Relaxed structures from a DFT study of SiH2CH3 adsorbed on Si-terminated IrSi(011) (axes b < a < c) precovered with 8.9 CH3 per nm²

They can include metastable forms and reference structures, such as a clean host or a free molecule. Learned potentials proposed many of the starting structures, and made any amorphous part.

A slab (C15H47Ir48Si49), relaxed in rev-vdW-DF2 with the first 48 atoms held:
159
Lattice="13.176 0 0 -5.5698 11.9409 0 0 0 25" pbc="T T F"
Si 6.923 2.416 6
Si -0.296 2.818 6
Si 2.237 5.401 6
Si 8.194 5.803 6
Si -2.449 8.386 6
Si 3.507 8.788 6
Si 6.04 11.371 6
Si -1.179 11.774 6
Ir 0.398 0.6 6.788
Ir 4.62 2.107 6.788
Ir 8.888 3.585 6.788
Ir -0.066 5.092 6.788
Ir 4.201 6.571 6.788
Ir 8.423 8.078 6.788
Ir -0.485 9.556 6.788
Ir 3.737 11.063 6.788
Ir 6.696 0.194 7.05
Ir 10.963 1.672 7.05
Ir 2.009 3.179 7.05
Ir 6.277 4.657 7.05
Ir -2.677 6.164 7.05
Ir 1.59 7.643 7.05
Ir 5.812 9.15 7.05
Ir -3.096 10.628 7.05
Si 2.703 0.961 7.837
Si 8.66 1.364 7.837
Si 11.193 3.947 7.837
Si 3.973 4.349 7.837
Si 6.506 6.932 7.837
Si -0.713 7.334 7.837
Si 1.82 9.917 7.837
Si 7.777 10.319 7.837
Si 12.434 0.724 8.916
Si 5.215 1.126 8.916
Si 7.747 3.709 8.916
Si 0.528 4.111 8.916
Si 3.061 6.694 8.916
Si 9.018 7.096 8.916
Si -1.625 9.68 8.916
Si 4.331 10.082 8.916
Ir 10.131 0.415 9.704
Ir 1.222 1.894 9.704
Ir 5.444 3.401 9.704
Ir 9.712 4.879 9.704
Ir 0.758 6.386 9.704
Ir 5.025 7.864 9.704
Ir -3.929 9.371 9.704
Ir 0.339 10.849 9.704
Ir 7.112 5.928 9.85
Ir 7.502 1.471 9.928
Ir 11.795 2.952 9.926
Ir 2.81 4.469 9.924
Ir -1.866 7.457 9.929
Ir 6.617 10.431 9.932
Ir -2.267 11.908 9.935
Ir 2.428 8.946 9.98
Si 4.824 5.622 10.638
Si 3.485 2.274 10.677
Si 9.52 2.629 10.661
Si -1.194 5.26 10.673
Si 7.309 8.22 10.658
Si 0.144 8.601 10.687
Si 2.638 11.231 10.742
Si -4.551 11.588 10.676
Si 6.019 2.405 11.85
Si 0.085 2.021 11.861
Si 8.581 5.016 11.859
Si 1.317 5.425 11.866
Si 3.872 7.983 11.852
Si -3.33 8.419 11.851
Si -0.784 10.969 11.858
Si 5.14 11.375 11.854
Ir 6.268 4.716 12.362
Ir 6.685 0.226 12.646
Ir 10.984 1.7 12.632
Ir 8.303 2.731 12.606
Ir 1.992 3.224 12.634
Ir 3.658 5.693 12.622
Ir -2.688 6.229 12.617
Ir 5.814 9.116 12.632
Ir -3.052 10.647 12.628
Ir 4.051 1.271 12.659
Ir -0.663 4.251 12.657
Ir 7.878 7.242 12.653
Ir 1.636 7.631 12.693
Ir -0.996 8.683 12.67
Ir 7.458 11.663 12.65
Ir 3.198 10.236 12.884
Si 4.396 3.542 13.546
Si 1.761 0.932 13.611
Si 10.185 3.945 13.578
Si -0.367 6.47 13.636
Si 5.655 6.772 13.589
Si 8.122 9.485 13.604
Si 9.005 0.636 13.672
Si 0.878 9.884 13.68
H 3.145 9.873 14.527
C 6.116 0.849 14.62
C 11.779 1.68 14.632
C 9.896 6.813 14.601
C 2.458 7.334 14.646
C -2.3 10.415 14.617
H -0.495 2.289 14.661
C 1.591 3.804 14.658
H 3.439 7.806 14.697
Si 4.925 9.845 14.668
H 5.017 0.833 14.77
H 6.443 1.882 14.77
H 1.777 4.87 14.764
H 8.813 6.653 14.786
H -3.071 7.873 14.756
H -1.93 9.392 14.818
H -1.461 11.096 14.759
H 12.059 0.663 14.937
H 2.609 6.282 14.928
H 0.544 3.643 14.951
H 5.465 11.181 15.01
H 6.545 0.224 15.4
H 11.084 2.074 15.374
H 2.221 3.27 15.369
C 4.595 3.506 15.447
C 9.743 3.987 15.433
H -2.754 6.242 15.364
H 1.829 7.789 15.415
H -3.047 10.636 15.375
C 1.653 0.904 15.523
C -0.369 6.309 15.544
C 5.815 6.476 15.465
C 8.056 9.397 15.51
C 8.911 0.65 15.589
H 8.878 4.653 15.561
H 6.44 5.577 15.565
C 0.669 9.823 15.592
H 5.657 3.589 15.714
H 9.434 2.995 15.763
H -0.896 5.388 15.825
H 7.433 8.541 15.782
H 8.291 1.482 15.95
H 1.042 1.72 15.92
H 4.205 2.573 15.875
H 4.064 4.348 15.909
H 4.849 6.277 15.946
H 0.242 8.852 15.869
H 7.587 10.306 15.92
H 2.865 11.665 15.933
H -4.378 11.909 15.856
H 2.653 0.974 15.978
H 0.64 6.246 15.963
H -0.886 7.155 16.02
H 6.303 7.285 16.013
H -4.154 9.252 16.006
H -0.012 10.586 15.981
H 9.894 0.714 16.065
H 10.549 4.333 16.099
H 1.631 9.929 16.116
C 4.653 9.232 16.454
H 4.141 8.277 16.596
H 4.051 10.024 16.928
H 5.616 9.207 16.984

A slab (C15H47Ir48Si49), relaxed in rev-vdW-DF2 with the first 48 atoms held:
159
Lattice="13.176 0 0 -5.5698 11.9409 0 0 0 25" pbc="T T F"
Si 6.923 2.416 6
Si -0.296 2.818 6
Si 2.237 5.401 6
Si 8.194 5.803 6
Si -2.449 8.386 6
Si 3.507 8.788 6
Si 6.04 11.371 6
Si -1.179 11.774 6
Ir 0.398 0.6 6.788
Ir 4.62 2.107 6.788
Ir 8.888 3.585 6.788
Ir -0.066 5.092 6.788
Ir 4.201 6.571 6.788
Ir 8.423 8.078 6.788
Ir -0.485 9.556 6.788
Ir 3.737 11.063 6.788
Ir 6.696 0.194 7.05
Ir 10.963 1.672 7.05
Ir 2.009 3.179 7.05
Ir 6.277 4.657 7.05
Ir -2.677 6.164 7.05
Ir 1.59 7.643 7.05
Ir 5.812 9.15 7.05
Ir -3.096 10.628 7.05
Si 2.703 0.961 7.837
Si 8.66 1.364 7.837
Si 11.193 3.947 7.837
Si 3.973 4.349 7.837
Si 6.506 6.932 7.837
Si -0.713 7.334 7.837
Si 1.82 9.917 7.837
Si 7.777 10.319 7.837
Si 12.434 0.724 8.916
Si 5.215 1.126 8.916
Si 7.747 3.709 8.916
Si 0.528 4.111 8.916
Si 3.061 6.694 8.916
Si 9.018 7.096 8.916
Si -1.625 9.68 8.916
Si 4.331 10.082 8.916
Ir 10.131 0.415 9.704
Ir 1.222 1.894 9.704
Ir 5.444 3.401 9.704
Ir 9.712 4.879 9.704
Ir 0.758 6.386 9.704
Ir 5.025 7.864 9.704
Ir -3.929 9.371 9.704
Ir 0.339 10.849 9.704
Ir 7.508 1.479 9.943
Ir 11.793 2.953 9.941
Ir 2.818 4.465 9.933
Ir 7.104 5.938 9.927
Ir -1.869 7.454 9.927
Ir 6.614 10.437 9.939
Ir -2.261 11.903 9.861
Ir 2.432 8.947 9.977
Si 3.496 2.252 10.677
Si 9.517 2.631 10.677
Si -1.191 5.261 10.678
Si 4.821 5.622 10.667
Si 7.299 8.24 10.668
Si 0.148 8.604 10.677
Si 2.636 11.23 10.748
Si -4.546 11.588 10.661
Si 0.08 2.005 11.848
Si 6.03 2.418 11.828
Si 8.602 5.035 11.843
Si 1.36 5.439 11.855
Si 3.891 8.006 11.86
Si -3.338 8.408 11.867
Si -0.794 10.97 11.861
Si 5.115 11.375 11.856
Ir -3.105 10.703 12.405
Ir 6.678 0.24 12.625
Ir 1.978 3.204 12.613
Ir 6.327 4.65 12.58
Ir -2.679 6.227 12.648
Ir -1.042 8.691 12.637
Ir 7.444 11.673 12.648
Ir 4.072 1.28 12.675
Ir 10.997 1.681 12.659
Ir 8.364 2.748 12.663
Ir -0.618 4.265 12.662
Ir 3.691 5.704 12.657
Ir 7.87 7.257 12.662
Ir 1.641 7.651 12.668
Ir 5.81 9.155 12.683
Ir 3.166 10.25 12.925
Si 1.845 0.835 13.578
Si 4.293 3.526 13.598
Si 10.309 3.936 13.609
Si -0.358 6.522 13.619
Si 5.634 6.848 13.627
Si 8.175 9.528 13.585
Si 0.811 9.894 13.646
Si 8.985 0.629 13.701
C 7.152 4.166 14.499
H 3.005 9.847 14.539
C 5.97 0.769 14.588
C 11.876 1.459 14.614
H 7.667 3.166 14.582
C 1.287 3.701 14.582
H 0.195 3.931 14.639
C 9.951 6.866 14.629
C 2.4 7.35 14.648
H 4.873 0.614 14.724
H 3.405 7.769 14.712
Si 4.863 9.918 14.689
H 12.346 0.469 14.758
H 6.189 1.818 14.779
H -0.517 2.2 14.766
H 7.896 4.912 14.786
H 8.861 6.776 14.819
H -2.953 7.92 14.759
H 1.783 4.609 14.935
H 2.472 6.289 14.937
H 5.38 11.262 15.02
H 1.433 2.898 15.31
H 6.388 4.101 15.274
H 6.437 0.173 15.369
H 11.134 1.565 15.405
H -2.723 6.282 15.397
H 1.786 7.858 15.399
C 1.983 0.671 15.475
C 4.257 3.546 15.515
C 10.192 3.86 15.518
C -0.356 6.359 15.526
C 5.767 6.758 15.528
C 8.305 9.527 15.49
C 0.355 9.879 15.499
C 8.794 0.694 15.616
H -0.573 10.45 15.646
H -3.2 11.599 15.649
H 9.685 2.938 15.812
H -0.934 5.475 15.816
H 6.425 5.937 15.829
H 0.148 8.848 15.802
H -3.831 9.641 15.823
H 2.713 1.375 15.895
H 8.169 1.543 15.927
H 3.254 3.283 15.859
H 4.479 4.549 15.903
H 0.646 6.245 15.947
H 6.202 7.679 15.924
H 7.919 8.591 15.914
H 7.724 10.37 15.897
H 2.716 11.72 15.946
H 1.032 0.774 16.018
H 4.954 2.832 15.973
H 11.192 3.844 15.975
H 9.63 4.69 15.958
H 4.794 6.606 16.012
H -0.831 7.229 15.999
H 9.742 0.746 16.162
H 1.127 10.279 16.174
C 4.545 9.383 16.492
H 3.997 8.453 16.666
H 3.967 10.216 16.922
H 5.501 9.346 17.039

A slab (C14H42Ir48Si48), relaxed in rev-vdW-DF2 with the first 48 atoms held:
152
Lattice="13.176 0 0 -5.5698 11.9409 0 0 0 25" pbc="T T F"
Si 6.923 2.416 6
Si -0.296 2.818 6
Si 2.237 5.401 6
Si 8.194 5.803 6
Si -2.449 8.386 6
Si 3.507 8.788 6
Si 6.04 11.371 6
Si -1.179 11.774 6
Ir 0.398 0.6 6.788
Ir 4.62 2.107 6.788
Ir 8.888 3.585 6.788
Ir -0.066 5.092 6.788
Ir 4.201 6.571 6.788
Ir 8.423 8.078 6.788
Ir -0.485 9.556 6.788
Ir 3.737 11.063 6.788
Ir 6.696 0.194 7.05
Ir 10.963 1.672 7.05
Ir 2.009 3.179 7.05
Ir 6.277 4.657 7.05
Ir -2.677 6.164 7.05
Ir 1.59 7.643 7.05
Ir 5.812 9.15 7.05
Ir -3.096 10.628 7.05
Si 2.703 0.961 7.837
Si 8.66 1.364 7.837
Si 11.193 3.947 7.837
Si 3.973 4.349 7.837
Si 6.506 6.932 7.837
Si -0.713 7.334 7.837
Si 1.82 9.917 7.837
Si 7.777 10.319 7.837
Si 12.434 0.724 8.916
Si 5.215 1.126 8.916
Si 7.747 3.709 8.916
Si 0.528 4.111 8.916
Si 3.061 6.694 8.916
Si 9.018 7.096 8.916
Si -1.625 9.68 8.916
Si 4.331 10.082 8.916
Ir 10.131 0.415 9.704
Ir 1.222 1.894 9.704
Ir 5.444 3.401 9.704
Ir 9.712 4.879 9.704
Ir 0.758 6.386 9.704
Ir 5.025 7.864 9.704
Ir -3.929 9.371 9.704
Ir 0.339 10.849 9.704
Ir 7.503 1.486 9.921
Ir -1.38 2.956 9.929
Ir 2.819 4.479 9.939
Ir 7.119 5.934 9.864
Ir -1.866 7.458 9.938
Ir 2.415 8.918 9.925
Ir 6.62 10.45 9.87
Ir -2.267 11.913 9.946
Si 3.488 2.278 10.69
Si 9.52 2.634 10.676
Si -1.193 5.26 10.69
Si 4.842 5.618 10.662
Si 7.303 8.233 10.661
Si 0.14 8.607 10.696
Si 2.61 11.233 10.674
Si -4.557 11.59 10.687
Si 0.126 2.053 11.873
Si 6.043 2.444 11.869
Si 8.599 4.997 11.88
Si 1.335 5.437 11.882
Si 3.902 7.983 11.875
Si -3.336 8.419 11.863
Si -0.78 11.001 11.881
Si 5.172 11.397 11.879
Ir 6.281 4.753 12.431
Ir 5.886 9.171 12.402
Ir 6.723 0.255 12.643
Ir 11.023 1.714 12.625
Ir 8.339 2.714 12.641
Ir 3.67 5.721 12.641
Ir -2.681 6.229 12.648
Ir 3.205 10.19 12.627
Ir 4.073 1.286 12.673
Ir 2.028 3.254 12.675
Ir -0.639 4.267 12.68
Ir 7.886 7.236 12.658
Ir 1.641 7.672 12.671
Ir -1.001 8.711 12.683
Ir -3.061 10.639 12.658
Ir 7.492 11.712 12.678
Si 9.084 0.478 13.583
Si 1.809 0.949 13.636
Si 4.417 3.552 13.577
Si 10.218 3.925 13.605
Si -0.349 6.5 13.64
Si 5.641 6.896 13.568
Si 8.022 9.503 13.599
Si 0.927 9.921 13.616
C 11.768 1.536 14.638
C 9.875 6.784 14.637
C -2.366 10.265 14.65
C 6.354 0.915 14.661
H 6.595 1.982 14.75
C 1.625 3.845 14.698
C 2.46 7.542 14.66
H -1.761 9.333 14.723
H -0.543 2.192 14.761
H 1.839 4.912 14.807
H 8.797 6.591 14.811
H -3.118 7.847 14.808
H 3.264 8.282 14.774
H 12.095 0.504 14.865
H 5.29 0.788 14.924
H 2.901 6.551 14.864
H 0.568 3.694 14.971
H -1.71 11.082 14.967
C 9.311 0.058 15.43
H 6.945 0.367 15.396
H 11.021 1.807 15.386
H 2.235 3.294 15.415
H -2.762 6.212 15.393
H 1.704 7.725 15.422
H -3.171 10.145 15.378
C 1.809 0.937 15.545
C 4.694 3.589 15.466
C 9.77 3.891 15.461
C -0.355 6.329 15.547
C 5.6 6.977 15.47
C 7.764 9.524 15.488
C 0.73 9.895 15.52
H 8.937 4.587 15.631
H 6.688 9.365 15.631
H 4.737 11.552 15.554
H 9.403 2.889 15.713
H 5.746 3.842 15.664
H 3.009 11.238 15.716
H -0.933 5.436 15.818
H 5.205 7.939 15.825
H 0.197 8.983 15.813
H 2.788 1.262 15.928
H 4.066 4.364 15.927
H 4.977 6.177 15.886
H 6.623 6.86 15.86
H 8.009 10.496 15.933
H 0.146 10.746 15.883
H -3.94 11.868 15.921
H 1.041 1.594 15.97
H 4.467 2.63 15.951
H 0.649 6.199 15.964
H -0.822 7.197 16.036
H 8.305 8.735 16.03
H 1.697 9.895 16.041
H 9.218 0.902 16.13
H 10.588 4.146 16.152
